MnFePd3Pt3 (Amm2), on the lattice of MnFePd3Ni3 / optB88-vdW / density of states N(E) averaged over approximately EF ± 0.2 eV: 0.716 states/eV per atom / spin polarisation in the vicinity of the Fermi level: -5.59 % / largest on-site spin moment: 3.434 Bohr magnetons
trigonal AgInSe2 (P3m1) / DFT (PBE) / formation energy per atom: -0.36 eV atom⁻¹; vs experiment: AgInSe2 (I-42d): formation enthalpy = -241.8 kJ/mol